missing oxygen atom in an amorphous InGaZnO4 network quenched at 270 K/ps (realization no. 2 of the 168-atom cell) was studied in DD-PBE0 + transition-state theory with r2SCAN prefactors (remark: a learned potential made the glass; not checked against measurements; corrected for the glass's own relaxation), where its log10 of the defect's diffusivity in cm²/s (at 100 °C, Fermi level at the conduction band minimum, with trapping at charge 0) equals -26.9, its log10 of the defect's diffusivity in cm²/s (at 200 °C, Fermi level at the conduction band minimum, with trapping at charge 0) equals -20.7, its log10 of the defect's diffusivity in cm²/s (at 300 °C, Fermi level at the conduction band minimum, with trapping at charge 0) equals -16.7 and its log10 of the defect's diffusivity in cm²/s (at 400 °C, Fermi level at the conduction band minimum, with trapping at charge 0) equals -14.0.
missing oxygen atom in amorphous Ga-Zn oxide with an Ga-to-Zn atomic ratio of 1:2 (realization no. 7 of the 156-atom cell) was studied in r2SCAN + transition-state theory (remark: a learned potential made the glass; not checked against measurements; corrected for the glass's own relaxation), where its log10 of the defect's diffusivity in cm²/s (charge +2, at 100 °C) equals -18.6, its log10 of the defect's diffusivity in cm²/s (charge +2, at 200 °C) equals -14.8, its log10 of the defect's diffusivity in cm²/s (charge +2, at 300 °C) equals -12.4 and its log10 of the defect's diffusivity in cm²/s (charge +2, at 400 °C) equals -10.6.